Within SevenNet-0 (machine-learned potential), Hf2VN2 (No. 12) is found to have a Debye temperature from elastic constants of 343.0 K.
Within vdW-DF2, BaLaAgS3 (No. 11) is found to have a harmonic mean of the directional hole effective masses of 0.764 m₀.
Within vdW-DF-cx, a neutral Se self-interstitial in Ba2ZnSe3 (No. 62) (48-atom supercell, referenced to the pure elements) (remark: doubtful: it includes the strain energy of another functional's geometry) is found to have a formation enthalpy of 1.08 eV.
Within PBEsol, a (010) thin film of Al5P3As2 (thickness ≈ 8 Å, indexed as {110} in the underlying cubic cell, N substituted for the outermost As) is found to have a mean NN distance of 2.190 angstrom, an out-of-plane distance between the outermost atoms of 6.151 angstrom and a first-neighbor distance from a substitutional site to the film's host atoms of 1.858 angstrom.